Computed values

crystal	symmetry	theory	remark	magnetization M [Bohr magnetons per atom]
Y4CS3	I4/mmm	r2SCAN	-	0.00
LiCoSn₄	I4/mcm, #140	r²SCAN+rVV10	the magnetic order is undecided	0.00
Ni₆Sn₂B	Fm3̄m, #225	r²SCAN+rVV10	-	0.00
RbGeIO₆	P312, #149	r2SCAN	-	0.00
Ba₈Ta₇MoO₁₆N₈	P4mm, #99	r2SCAN	-	0.00
Fe7PtSe16	R-3	r2SCAN	the magnetic order is undecided	0.04
Ba₁₁Sr₄PdO₁₆	I4/mmm, #139	r²SCAN0	-	0.00
AgCd₂InS₄	I4̄2m, #121	HSE06	-	0.00
Mg2HfZr2	R-3m	r2SCAN	-	0.00
MgCdSn2As4	I-4	r2SCAN	-	0.00
ordered CuIn₀.₅Al₀.₅SeS	P1, #1	HSE06	-	0.00
Sr23Hf4OsO32	Cmmm	r2SCAN	-	0.00
DyRh2P2	P4/nmm	r2SCAN	4f moments left out	0.00
Dy₂InSe	Cmcm, #63	r2SCAN	4f moments left out	0.00
MnAsSe₄	C2/m, #12	r²SCAN+rVV10	-	0.40
SrP3	C2/m	r2SCAN	-	0.00